First-principles data

r2SCAN+rVV10 predicts that the reaction Si-Si + CH3OH → Si-OCH3 + H-Si of one molecule with one Si-Si bond in a-Si:H with 10 at.% H (H12Si108 model) (at one 2.36 Å bond picked as typical, with the attacked Si bonded to 4 Si, and the leaving Si to 4 Si at angles of 88°, 102° and 111° to the bond, with the molecule beside it, before it reacts) (remark: a learned potential made the glass) has a q_Bader(attacked Si) of -0.03 e, a Bader charge of the leaving silicon of -0.02 e, a partial charge (Bader) on the molecule's O of -1.18 e and a q_Bader(transferred H) of 0.59 e.